MnFe2Co (space group R-3m); GGA-PBEsol (remark: doubtful); elastic constant C12 143.3 GPa; elastic constant C13 85.73 GPa; elastic constant C33 484.6 GPa; elastic constant C44 121.8 GPa; largest spin moment on one atom 1.341 μB; Poisson's ratio (Hill average) 0.241
spinel magnesium gallium oxide (space group Fd-3m); BEEF-vdW; volume 10.8 Å³/atom
cinnabar-type mercury monoxide; r2SCAN+rVV10; calculated smallest direct gap 1.534 eV
NbRhSn (space group F-43m); r²SCAN (remark: without LO-TO splitting); top optical phonon 221 cm-1